Simulation summary

According to vdW-DF-C09, the (110) surface plane of Ni4InSb in Cmcm (10.9 Å film) has an electron work function of 4.31 eV. According to DFT-HSE06, the (110) surface plane of Rb2TaF2Br4 in C2/m (5.9 Å film) has an electron work function of 3.78 eV.